Nb4V12BeB9 [P4/mcc]; r2SCAN; computed bandgap: 0.00 eV
AlPO4 [P21]; HSE06; computed bandgap: 5.99 eV [lab value: AlPO4 (phase not stated): optical gap = 8.1 eV]
CaMg4Te5 [I-4]; HSE06; computed bandgap: 3.42 eV
CsTlO2 [I-42d]; HSE06; computed bandgap: 1.78 eV